formula  symmetry  case  functional  result  experiment
Rb<sub>2</sub>PtH<sub>4</sub>  #139  -  DFT (PBEsol)  elastic constant C33 32.40 GPa; elastic constant C44 7.67 GPa; Poisson's ratio (Hill average) 0.305; longitudinal speed of sound in a polycrystal 2.408 km/s; transverse speed of sound in a polycrystal 1.277 km/s; elastic Debye temperature 156.0 K  -
LiAsO<sub>3</sub>  #167  -  DFT (PBEsol)  elastic constant C33 76.98 GPa; elastic constant C44 18.83 GPa; Poisson's ratio (Hill average) 0.268; longitudinal speed of sound in a polycrystal 4.491 km/s; transverse speed of sound in a polycrystal 2.529 km/s; elastic Debye temperature 376.5 K  -
InY<sub>2</sub>AlN<sub>4</sub>  #115  -  DFT (PBEsol)  elastic constant C33 113.5 GPa; elastic constant C44 44.49 GPa; Poisson's ratio (Hill average) 0.345; longitudinal speed of sound in a polycrystal 5.889 km/s; transverse speed of sound in a polycrystal 2.868 km/s; elastic Debye temperature 392.0 K  -
CuSnP<sub>2</sub>  #122  -  DFT (PBE)  elastic constant C33 94.04 GPa; elastic constant C44 27.94 GPa; Poisson's ratio (Hill average) 0.370; longitudinal speed of sound in a polycrystal 4.600 km/s; transverse speed of sound in a polycrystal 2.090 km/s; elastic Debye temperature 250.2 K  -
Ta<sub>2</sub>HfC<sub>3</sub>  #139  -  DFT (PBEsol)  elastic constant C33 715.3 GPa; elastic constant C44 188.3 GPa; Drude plasma energy (mean over directions) 6.795 eV; Drude plasma energy (in the basal plane) 6.659 eV; Drude plasma energy (along c) 7.059 eV; resistivity times mean free path, ρλ (mean over directions) 9.107 10⁻¹⁶ Ω m²  -
PbSiGe<sub>2</sub>  #160  -  DFT-LDA  elastic constant C33 124.9 GPa; elastic constant C44 34.57 GPa  -
ordered In<sub>0.5</sub>Ga<sub>0.5</sub>Se  #123  -  DFT (PBEsol)  elastic constant C33 108.8 GPa; elastic constant C44 17.37 GPa  -
InScN2  P3m1  -  DFT (PBEsol)  elastic constant C33 157.7 GPa; elastic constant C44 48.30 GPa  -
W<sub>3</sub>HfS<sub>8</sub>  #187  -  GFN1-xTB (tight binding)  elastic constant C33 76.86 GPa; elastic constant C44 10.12 GPa  -
Ga2Al2N3As  R3m  -  DFT (PBE)  elastic constant C33 249.4 GPa; elastic constant C44 17.41 GPa  -
AlP  #166  lattice fixed to that of GaP  DFT (PBEsol)  elastic constant C33 190.3 GPa; elastic constant C44 29.79 GPa; Poisson's ratio (Hill average) 0.305; longitudinal speed of sound in a polycrystal 7.774 km/s; transverse speed of sound in a polycrystal 4.114 km/s; elastic Debye temperature 500.0 K  unstrained AlP (F-43m): Debye temperature 687 K (300 K)
BaAlSiH  #156  -  rVV10  elastic constant C33 66.98 GPa; elastic constant C44 39.34 GPa; Poisson's ratio (Hill average) 0.196; longitudinal speed of sound in a polycrystal 5.175 km/s; transverse speed of sound in a polycrystal 3.183 km/s; elastic Debye temperature 376.6 K  -
hexagonal diamond Si  P63/mmc  -  PW91  elastic constant C33 206.8 GPa; elastic constant C44 49.29 GPa; Poisson's ratio (Hill average) 0.217; Vickers hardness (empirical estimate) 9.386 GPa; longitudinal speed of sound in a polycrystal 8.676 km/s; transverse speed of sound in a polycrystal 5.218 km/s  Si (Fd-3m): Poisson's ratio 0.279, longitudinal speed of sound 8.99 km/s (single crystal), transverse speed of sound 5.39 km/s (single crystal); Si (cubic, Fd-3m): Knoop hardness 1150 kgf/mm² (298 K)
ordered ZnS<sub>0.5</sub>Se<sub>0.5</sub>  #160  -  PW91  elastic constant C33 125.6 GPa; elastic constant C44 28.23 GPa; Poisson's ratio (Hill average) 0.310; longitudinal speed of sound in a polycrystal 4.864 km/s; transverse speed of sound in a polycrystal 2.552 km/s; elastic Debye temperature 302.4 K  -
wurtzite MgTe  #186  -  DFT (PBEsol)  elastic constant C33 56.20 GPa; elastic constant C44 9.84 GPa; Poisson's ratio (Hill average) 0.362; longitudinal speed of sound in a polycrystal 3.688 km/s; transverse speed of sound in a polycrystal 1.717 km/s; elastic Debye temperature 178.7 K  -
TiNiSi<sub>4</sub>  #123  -  DFT (PBEsol)  elastic constant C33 269.2 GPa; elastic constant C44 123.0 GPa; Drude plasma energy (mean over directions) 4.090 eV; Drude plasma energy (in the basal plane) 3.965 eV; Drude plasma energy (along c) 4.330 eV; resistivity times mean free path, ρλ (mean over directions) 15.63 10⁻¹⁶ Ω m²  -